With ωB97M-V//ωB97X-D3(BJ), we obtain for the gas-phase dissociation TeMe(SH)⁺ → TeMe + SH⁺ (remark: not checked against measurements) an E_diss at 0 K of 4.60 eV.

Calculations on an ordered monolayer of the phosphonic acid C12H27O3P (R-PO(OH)2 → RPO3* + H2, R = dodecyl) on bare Mo(110) (3.58 molecules per nm², 1 per cell) with BEEF-vdW on rev-vdW-DF2 geometries (remark: this kind of calculation missed its lab check; such changes were mostly too negative) yield a work-function modification Δϕ due to the coating of -1.66 eV.

Calculations on the gas-phase reaction InH2Ph → InH2 + Ph with a collision-limit estimate on CCSD(T)//PBE0-D3(BJ) (remark: not checked against measurements) yield an upper-bound log10 k(p→∞) at 200 °C, with k in s⁻¹ of -16.6, an upper-bound log10 k(p→∞) at 300 °C, with k in s⁻¹ of -10.6 and an upper-bound log10 k(p→∞) at 400 °C, with k in s⁻¹ of -6.4.

With r2SCAN, we obtain for the Al vacancy on Al/Lu-terminated L12 Al3Lu(111) (ideal cut) (remark: not checked against measurements; this ideal face wouldn't be stable in equilibrium) an attempt frequency (Vineyard) of 38 THz and an imaginary-mode frequency magnitude νi at the TS of 2.0 THz.

With LAK ΔSCF on r2SCAN geometries, we obtain for a metal with a share of the trapped electrons at an O vacancy holding one H (charge -1; with two electrons trapped on metals) in amorphous InGaZnO_x (In/Ga/Zn molar ratio 1/3/2) (remark: not checked against measurements; a learned potential made the glass; without the cell's charged background, about 0.2 eV higher per unit of positive charge; most sites may ionize in a larger cell; some sites include a lasting rearrangement of the glass; most sites are probably less stable than at charge +1) a ΔEB(Zn 2p) relative to the Zn average in the defect-free film (mean of 5 sites where the atom is Zn) of -0.30 eV, a lowest shift in Zn 2p core-electron binding energy (ΔCEBE) among 5 zinc sites, measured from the zinc mean in the defect-free film of -0.91 eV and a Zn 2p core-level binding energy shift relative to the Zn average in the defect-free film (maximum over 5 sites where the atom is Zn) of 0.27 eV.

Calculations on an O atom (neighbours Ga at 1.83 Å (which has 4 O), Zn at 1.98 Å (4 O), Zn at 2.10 Å (4 O), In at 2.23 Å (6 O)) in amorphous InGaZnO4 (defect-free, quenched sample 8, 1 eV broadening, energy scale calibrated to ZnO's measured peak) with r2SCAN with half a core hole (remark: such values missed their lab check; a learned potential made the glass) yield an O K-edge absorption onset at a cross section of 0.25 Mb of 532.17 eV, an O K-edge absorption centroid position in the 528–548 eV window of 539.08 eV, a 1st peak energy in O K-XANES (of 3 peaks) of 534.5 eV, an absorption peak position E_peak at the O K edge (peak 2 of 3) of 538.1 eV and a position of the 3rd of 3 oxygen K-edge X-ray absorption peaks of 543.2 eV.

Calculations on Ti diffusion via vacancies in rhodium metal [Fm-3m, cubic] (substituting for Rh, as a complex with a vacant Rh site) with PBEsol on r2SCAN geometries (remark: the same calculation in r2SCAN missed its lab check on differences between solutes) yield an intrinsic diffusion activation energy (equilibrium vacancies) of 4.21 eV and an activation energy for diffusion with a frozen-in vacancy concentration of 2.04 eV.

With r2SCAN+rVV10, we obtain for isolated Zn atom on defective free-standing ML 1T-SnS2 (one V_S, upper S sublayer) (adsorbed from above, 47-atom sheet supercell) a top filled electronic level, measured from the vacuum level on the side where the atom sits of -5.74 eV and a bottom empty electronic level, measured from the vacuum level on the side where the atom sits of -4.94 eV.